First-principles data

With ωB97M-V//ωB97X-D3(BJ), we obtain for gaseous MgCp(vinyl) (name: (cyclopentadienyl)(vinyl)magnesium) (remark: not checked against measurements) a vertical ionisation energy (VIE) of 8.88 eV and an adiabatic ionization energy of 8.22 eV.
Calculations on gaseous CoCp(vtms) (name: (cyclopentadienyl)(vinyltrimethylsilane)cobalt) with ωB97M-V//ωB97X-D3(BJ) (remark: not checked against measurements) yield a vertical ionisation energy (VIE) of 7.16 eV, an AEA of 0.82 eV and a first VDE of the corresponding monoanion of 0.94 eV.
Calculations on gaseous Y(NEtMe)2(OH) (name: bis(ethylmethylamido)(hydroxo)yttrium) with PBE0-D3(BJ)//ωB97X-D3(BJ) (remark: not checked against measurements) yield a vertical ionisation energy (VIE) of 6.94 eV, an ionization energy (adiabatic, cation rearranged) of 6.53 eV, a vertical electron affinity EA_v of 0.22 eV, an AEA of 0.45 eV and a first VDE of the corresponding monoanion of 0.73 eV.
With CCSD(T)//ωB97X-D3(BJ), we obtain for gaseous V(vinyl)Cl3 (name: trichloro(vinyl)vanadium) (remark: not checked against measurements; a large triples correction; this method's vertical and adiabatic electronic energies are in an impossible order, so at least one is poor) a vertical ionisation energy (VIE) of 8.55 eV.
With PBE0-D3(BJ)//ωB97X-D3(BJ), we obtain for gaseous V(NtBu)I3 (name: (tert-butylimido)triiodovanadium) (remark: not checked against measurements; includes a large, rough spin-orbit shift; an electronic state is unsure) a vertical ionisation energy (VIE) of 8.50 eV.
With ωB97M-V//ωB97X-D3(BJ), we obtain for gaseous MnCp(CO)(CNMe) (name: carbonyl(cyclopentadienyl)(methyl isocyanide)manganese) (remark: not checked against measurements; a ground state's spin is unsure) a vertical ionisation energy (VIE) of 5.94 eV and an adiabatic ionization energy of 5.57 eV.
With CCSD(T)//ωB97X-D3(BJ), we obtain for gaseous C2F5CH2OH (name: 2,2,3,3,3-pentafluoro-1-propanol) a vertical ionisation energy (VIE) of 11.77 eV and an adiabatic ionization energy of 11.05 eV.
Calculations on gaseous PH(NEtMe)2 (name: bis(ethylmethylamino)phosphine) with r2SCAN-D4//ωB97X-D3(BJ) (remark: not checked against measurements) yield a vertical ionisation energy (VIE) of 7.43 eV and an adiabatic ionization energy of 6.91 eV.
Calculations on gaseous CuCl(PF3) (name: chloro(trifluorophosphine)copper) with B2GP-PLYP-D3(BJ)//ωB97X-D3(BJ) (remark: not checked against measurements; this method's vertical and adiabatic electronic energies are in an impossible order, so at least one is poor) yield a vertical ionisation energy (VIE) of 10.18 eV.
With ωB97M-V//ωB97X-D3(BJ), we obtain for gaseous Sc(NH2)(NEtMe)2 (name: amidobis(ethylmethylamido)scandium) (remark: not checked against measurements) a vertical ionisation energy (VIE) of 7.60 eV, an ionization energy (adiabatic, cation rearranged) of 6.86 eV, an AEA of 0.10 eV and a first VDE of the corresponding monoanion of 0.36 eV.
Calculations on gaseous TaF4(OH) (name: tetrafluoro(hydroxo)tantalum) with CCSD(T)//ωB97X-D3(BJ) (remark: not checked against measurements) yield a vertical ionisation energy (VIE) of 13.82 eV, an adiabatic ionization energy of 11.58 eV, a vertical electron affinity EA_v of 0.19 eV, an AEA of 0.96 eV and a first VDE of the corresponding monoanion of 2.12 eV.
Calculations on gaseous CoH(cod) (name: (1,5-cyclooctadiene)hydridocobalt) with B2GP-PLYP-D3(BJ)//ωB97X-D3(BJ) (remark: not checked against measurements; a ground state's spin is unsure; spin-contaminated; an electronic state is unsure) yield a vertical ionisation energy (VIE) of 6.29 eV, an ionization energy (adiabatic, cation rearranged) of 5.74 eV and an AEA of 0.44 eV.
With CCSD(T)//ωB97X-D3(BJ), we obtain for gaseous Al(EtCp)Me2 (name: (ethylcyclopentadienyl)dimethylaluminium) (remark: not checked against measurements) a vertical ionisation energy (VIE) of 8.01 eV and an adiabatic ionization energy of 7.70 eV.
With r2SCAN-D4//ωB97X-D3(BJ), we obtain for gaseous Y(NMe2)2(OH) (name: bis(dimethylamido)(hydroxo)yttrium) (remark: not checked against measurements) a vertical ionisation energy (VIE) of 6.81 eV, an adiabatic ionization energy of 6.62 eV, a vertical electron affinity EA_v of 0.28 eV, an AEA of 0.51 eV and a first VDE of the corresponding monoanion of 0.65 eV.
With B2GP-PLYP-D3(BJ)//ωB97X-D3(BJ), we obtain for gaseous ZrPh(OMe)3 (name: trimethoxo(phenyl)zirconium) (remark: not checked against measurements) a vertical ionisation energy (VIE) of 8.55 eV and an ionization energy (adiabatic, cation rearranged) of 7.59 eV.